Q: What does PBEsol give for NaSrBrCl2 (space group P63mc)?
A: The piezoelectric coefficient e33 along the direction of its maximum is 0.62 C/m², the largest d33 over all crystal orientations is 53.6 pC/N, the piezoelectric voltage coefficient g33 along the direction of its maximum is 535.0 mV m/N, the maximum shear piezoelectric coefficient is 51.3 pC/N, the hydrostatic piezoelectric charge coefficient is 28.5 pC/N and the highest piezoelectric coupling k² for thickness-longitudinal vibration is 21.7 %.

Task: estimate the r²SCAN result for K2MoO3F2 (space group Pna21).
Answer: piezoelectric coefficient e33 along the direction of its maximum 0.94 C/m², largest d33 over all crystal orientations 15.5 pC/N, piezoelectric voltage coefficient g33 along the direction of its maximum 178.0 mV m/N, maximum shear piezoelectric coefficient 19.7 pC/N, hydrostatic piezoelectric charge coefficient 10.3 pC/N and highest piezoelectric coupling k² for thickness-longitudinal vibration 14.6 %

Q: What does PBEsol give for SnPO3F (space group Cc)?
A: The piezoelectric coefficient e33 along the direction of its maximum is 0.34 C/m², the hydrostatic piezoelectric charge coefficient is 14.3 pC/N, the highest piezoelectric coupling k² for thickness-longitudinal vibration is 13.9 %, the max. thickness-shear k² is 16.0 %, the max. clamped-film piezoelectric constant e31,f is 0.25 C/m² and the maximum energy harvesting figure of merit e31,f²/ε is 1.3 GPa.

Q: What does PBEsol give for LaSnTaO6 (space group P321)?
A: The piezoelectric coefficient e33 along the direction of its maximum is 0.01 C/m², the hydrostatic piezoelectric charge coefficient is 0.0 pC/N, the highest piezoelectric coupling k² for thickness-longitudinal vibration is 0.0 % and the max. thickness-shear k² is 0.5 %.

Q: What does PBEsol give for Er3AuGeS7 (space group P63)?
A: The piezoelectric coefficient e33 along the direction of its maximum is 1.40 C/m², the largest d33 over all crystal orientations is 22.9 pC/N, the piezoelectric voltage coefficient g33 along the direction of its maximum is 113.3 mV m/N, the maximum shear piezoelectric coefficient is 26.4 pC/N, the hydrostatic piezoelectric charge coefficient is 4.7 pC/N and the highest piezoelectric coupling k² for thickness-longitudinal vibration is 10.1 %.

Q: What does r²SCAN give for La4O4Se3 (space group Amm2)?
A: The piezoelectric coefficient e33 along the direction of its maximum is 1.22 C/m² and the largest squared coupling factor for thickness-extensional (TE) vibration of a plate is 5.3 %.

Q: What does PBEsol give for LiBF4 (space group Pmn21)?
A: The piezoelectric coefficient e33 along the direction of its maximum is 0.27 C/m², the largest d33 over all crystal orientations is 8.2 pC/N, the piezoelectric voltage coefficient g33 along the direction of its maximum is 133.4 mV m/N, the maximum shear piezoelectric coefficient is 15.9 pC/N, the hydrostatic piezoelectric charge coefficient is 2.9 pC/N and the highest piezoelectric coupling k² for thickness-longitudinal vibration is 2.6 %.

Q: What does r²SCAN give for Sr2Ge2TeO9 (space group I222)?
A: The piezoelectric coefficient e33 along the direction of its maximum is 0.58 C/m², the largest d33 over all crystal orientations is 5.8 pC/N, the piezoelectric voltage coefficient g33 along the direction of its maximum is 57.7 mV m/N, the maximum shear piezoelectric coefficient is 14.6 pC/N, the hydrostatic piezoelectric charge coefficient is 0.0 pC/N and the highest piezoelectric coupling k² for thickness-longitudinal vibration is 2.2 %.

Q: What does PBEsol give for NaSnF3 (space group R3c)?
A: The piezoelectric coefficient e33 along the direction of its maximum is 1.05 C/m², the largest d33 over all crystal orientations is 95.6 pC/N, the piezoelectric voltage coefficient g33 along the direction of its maximum is 592.2 mV m/N, the maximum shear piezoelectric coefficient is 176.7 pC/N, the hydrostatic piezoelectric charge coefficient is 47.3 pC/N and the highest piezoelectric coupling k² for thickness-longitudinal vibration is 44.1 %.

Q: What does r²SCAN give for Li4(BH4)Cl3 (space group P63cm)?
A: The piezoelectric coefficient e33 along the direction of its maximum is 0.31 C/m², the hydrostatic piezoelectric charge coefficient is 1.2 pC/N, the highest piezoelectric coupling k² for thickness-longitudinal vibration is 4.9 %, the minimum principal strain per unit electric field along the polar axis is -7.3 pC/N, the max. thickness-shear k² is 8.7 % and the max. clamped-film piezoelectric constant e31,f is 0.32 C/m².

Task: estimate the r²SCAN result for HoCu3Cl6 (space group R3).
Answer: piezoelectric coefficient e33 along the direction of its maximum 0.21 C/m², max. clamped-film piezoelectric constant e31,f 0.34 C/m², maximum energy harvesting figure of merit e31,f²/ε 1.8 GPa, hydrostatic piezoelectric charge coefficient 11.4 pC/N and minimum principal strain per unit electric field along the polar axis 0.4 pC/N

Task: estimate the PBEsol result for KTa4O9F3 (space group P213).
Answer: piezoelectric coefficient e33 along the direction of its maximum 0.01 C/m², largest d33 over all crystal orientations 0.1 pC/N, piezoelectric voltage coefficient g33 along the direction of its maximum 0.6 mV m/N, maximum shear piezoelectric coefficient 0.2 pC/N, hydrostatic piezoelectric charge coefficient 0.0 pC/N and highest piezoelectric coupling k² for thickness-longitudinal vibration 0.0 %

Q: What does r²SCAN give for Cs3Pb2F7 (space group Pc)?
A: The piezoelectric coefficient e33 along the direction of its maximum is 0.56 C/m², the largest d33 over all crystal orientations is 32.2 pC/N, the piezoelectric voltage coefficient g33 along the direction of its maximum is 240.3 mV m/N, the maximum shear piezoelectric coefficient is 68.8 pC/N, the hydrostatic piezoelectric charge coefficient is 3.8 pC/N and the highest piezoelectric coupling k² for thickness-longitudinal vibration is 6.5 %.

Q: What does r²SCAN give for NaLiZnCl4 (space group Pc)?
A: The piezoelectric coefficient e33 along the direction of its maximum is 0.40 C/m², the hydrostatic piezoelectric charge coefficient is 15.6 pC/N, the highest piezoelectric coupling k² for thickness-longitudinal vibration is 23.5 %, the max. thickness-shear k² is 36.1 %, the max. clamped-film piezoelectric constant e31,f is 0.44 C/m² and the maximum energy harvesting figure of merit e31,f²/ε is 3.5 GPa.

Q: What does PBEsol give for Li2HgBr4 (space group I-42m)?
A: The piezoelectric coefficient e33 along the direction of its maximum is 0.23 C/m², the largest d33 over all crystal orientations is 16.0 pC/N, the piezoelectric voltage coefficient g33 along the direction of its maximum is 250.8 mV m/N, the maximum shear piezoelectric coefficient is 43.5 pC/N, the hydrostatic piezoelectric charge coefficient is 0.0 pC/N and the highest piezoelectric coupling k² for thickness-longitudinal vibration is 4.1 %.

Q: What does PBEsol give for Sm3TaO7 (space group Amm2)?
A: The piezoelectric coefficient e33 along the direction of its maximum is 1.88 C/m², the largest d33 over all crystal orientations is 18.9 pC/N, the piezoelectric voltage coefficient g33 along the direction of its maximum is 73.1 mV m/N, the maximum shear piezoelectric coefficient is 20.5 pC/N, the hydrostatic piezoelectric charge coefficient is 9.8 pC/N and the highest piezoelectric coupling k² for thickness-longitudinal vibration is 10.7 %.

Q: What does r²SCAN+rVV10 give for RbGeI3 (space group Cc)?
A: The piezoelectric coefficient e33 along the direction of its maximum is 0.97 C/m², the largest d33 over all crystal orientations is 109.8 pC/N, the piezoelectric voltage coefficient g33 along the direction of its maximum is 520.3 mV m/N, the maximum shear piezoelectric coefficient is 124.6 pC/N, the hydrostatic piezoelectric charge coefficient is 60.6 pC/N and the highest piezoelectric coupling k² for thickness-longitudinal vibration is 38.0 %.

Task: estimate the PBEsol result for HoCuSnCl6 (space group R3).
Answer: piezoelectric coefficient e33 along the direction of its maximum 0.62 C/m², largest d33 over all crystal orientations 31.2 pC/N, piezoelectric voltage coefficient g33 along the direction of its maximum 217.7 mV m/N, maximum shear piezoelectric coefficient 27.2 pC/N, hydrostatic piezoelectric charge coefficient 23.9 pC/N and highest piezoelectric coupling k² for thickness-longitudinal vibration 11.2 %

Task: estimate the r²SCAN result for NaLiBr2 (space group Pmc21).
Answer: piezoelectric coefficient e33 along the direction of its maximum 0.38 C/m², hydrostatic piezoelectric charge coefficient 2.8 pC/N, highest piezoelectric coupling k² for thickness-longitudinal vibration 14.9 %, max. thickness-shear k² 35.2 %, max. clamped-film piezoelectric constant e31,f 0.50 C/m² and maximum energy harvesting figure of merit e31,f²/ε 5.4 GPa

Q: What does r²SCAN+rVV10 give for Sr2CaICl5 (space group Pca21)?
A: The piezoelectric coefficient e33 along the direction of its maximum is 1.02 C/m², the minimum principal strain per unit electric field along the polar axis is -3.6 pC/N and the max. clamped-film piezoelectric constant e31,f is 0.42 C/m².

Q: What does PBEsol give for BaAlO(BO3) (space group P3)?
A: The piezoelectric coefficient e33 along the direction of its maximum is 1.59 C/m², the largest d33 over all crystal orientations is 52.4 pC/N, the piezoelectric voltage coefficient g33 along the direction of its maximum is 331.2 mV m/N, the maximum shear piezoelectric coefficient is 48.3 pC/N, the hydrostatic piezoelectric charge coefficient is 39.9 pC/N and the highest piezoelectric coupling k² for thickness-longitudinal vibration is 45.5 %.

Q: What does r²SCAN give for NaAlS2 (space group I-42d)?
A: The piezoelectric coefficient e33 along the direction of its maximum is 0.56 C/m², the hydrostatic piezoelectric charge coefficient is 0.0 pC/N, the highest piezoelectric coupling k² for thickness-longitudinal vibration is 6.8 %, the max. thickness-shear k² is 30.6 %, the max. clamped-film piezoelectric constant e31,f is 1.22 C/m² and the maximum energy harvesting figure of merit e31,f²/ε is 18.4 GPa.

Q: What does PBEsol give for RbTaOCl4 (space group P4)?
A: The piezoelectric coefficient e33 along the direction of its maximum is 2.46 C/m², the largest d33 over all crystal orientations is 33.4 pC/N, the piezoelectric voltage coefficient g33 along the direction of its maximum is 190.5 mV m/N, the maximum shear piezoelectric coefficient is 31.7 pC/N, the hydrostatic piezoelectric charge coefficient is 17.7 pC/N and the highest piezoelectric coupling k² for thickness-longitudinal vibration is 45.7 %.

Task: estimate the PBEsol result for NaBaFeH7 (space group Pmn21).
Answer: piezoelectric coefficient e33 along the direction of its maximum 0.26 C/m² and hydrostatic piezoelectric charge coefficient 1.3 pC/N